The reaction B-N + H2 → B-H + H-N of one molecule with one B-N bond in amorphous SiBCN with 8% H (modelled as Si28B24N54C8H10) (at one 1.44 Å bond picked for a low product, with the attacked B bonded to 2 N and 1 C, and the leaving N to 1 H and 2 B at angles of 104° and 114° to the bond, with the molecule beside it, before it reacts) was studied in r2SCAN+rVV10 (remark: the glass is a bond-switching model), where its r(B_attacked–N_leaving) equals 1.44 angstrom, its B···H separation of the attacked centre and the guest molecule's attacking atom equals 2.67 angstrom, its distance between the molecule's attacking and transferred hydrogen atoms equals 0.75 angstrom and its distance between the leaving-group nitrogen and the transferring hydrogen equals 3.35 angstrom.